Crystal; System; Theory; Remark; Result
hydroxylated α-Al₂O₃(0001) surface with 15.3 bridging OH groups per nm²; "C atom (bonded to 3 H and Ga; one of 3 alike) of intact adsorbed GaMe3, 0.73 nm⁻² coverage"; r2SCAN ΔSCF on r2SCAN+rVV10 geometries; its lab check passed, but had no case like this; C 1s BE (vs. E_vac of the adsorbate-free surface, one-point calibration to experiment) 288.00 eV
neutral Ca atom interacting with a neutral Xe atom in vacuum; energy: CM frame, scattering: classical, potential: repulsive part, state: lowest found; scalar-relativistic ωB97M-V; not checked against measurements; "diffusion cross section at 100 eV 5.34 Å²; diffusion cross section at 300 eV 3.06 Å²; diffusion cross section at 1000 eV 1.49 Å²; diffusion cross section at 3000 eV 0.734 Å²"